Formula, Symmetry, Case, Method, Remark, Isotropic hyperfine parameter a(⁶⁹Ga) [MHz], ⁶⁹Ga anisotropic hyperfine parameter b (A∥ = a + 2b) [MHz]
beta-Ga₂O₃, C2/m, "F replacing O complexed with a missing Ga atom, charge 0, spin 1, on the Ga site with 4 O at a mean 1.84 Å and the O site with 3 Ga at a mean 1.91 Å, about C1 symmetry, nucleus: Ga with 6 O at 1.92 to 2.10 Å, 1.98 Å from the atom with the most spin, mean of 2 alike", HSE06, the isotropic part lacks core polarization, -41.8, -0.38
gallium arsenide (GaAs), -, "missing Ga atom, charge -2, spin 1/2, about C3v symmetry, nucleus: Ga with 4 As at 2.45 to 2.46 Å, 4.73 Å from the atom with the most spin, mean of 3 alike", PBEsol on HSE06 geometries, sensitive to the k-mesh; the isotropic part lacks core polarization, -8.58, -0.26
wurtzite GaN, P63mc, "interstitial Fe, charge +3, spin 5/2, about C3v symmetry, nucleus: Ga with 4 N at 1.93 to 2.05 Å, 3.99 Å from the atom with the most spin, mean of 3 alike", PBEsol on HSE06 geometries, the isotropic part lacks core polarization, 15.7, 2.15
indium gallium zinc oxide (InGaZnO₄), P2/m, "Hf replacing In complexed with a missing Ga atom, Ga and Zn ordered in rows, charge -1, spin 1/2, on the In site with 6 O at a mean 2.19 Å, about C1 symmetry, nucleus: Ga with 5 O at 1.80 to 2.17 Å, 2.17 Å from the atom with the most spin", HSE06, the isotropic part lacks core polarization, -46.2, -0.84
low quartz (SiO₂), -, "C replacing O complexed with Ga replacing Si, charge 0, spin 1/2, about C1 symmetry, nucleus: Ga with 2 O at 1.75 to 1.77 Å and 1 C at 1.89 Å, part of the defect, 1.89 Å from the atom with the most spin", HSE06, the isotropic part lacks core polarization, -247, 5.88
zinc-blende GaP, F-43m, "interstitial P, charge 0, spin 1/2, about Cs symmetry, nucleus: Ga with 4 P at 2.24 to 2.40 Å, 2.24 Å from the atom with the most spin", DD-PBE0 on HSE06 geometries, the isotropic part lacks core polarization, -45.5, -2.82